Simulation summary

With r2SCAN, we obtain for an In atom (bonded to 5 O; 3.83 Å from the defect) at an O vacancy holding two H (charge 0; as two H on metals; the missing O was bonded to 1 Ga and 2 Zn; nearest metals Zn at 1.7 Å, Ga at 2.2 Å, Zn at 2.6 Å, Zn at 3.3 Å and Ga at 3.7 Å) in reduced-density amorphous InGaZnO4 (ρ = 5.53 g cm⁻³) (remark: such values missed their lab check, which had only other elements; a learned potential made the glass; includes a lasting rearrangement of the glass) a quadrupole coupling C_Q of ¹¹⁵In of 179 MHz and a field-gradient asymmetry η of 0.79.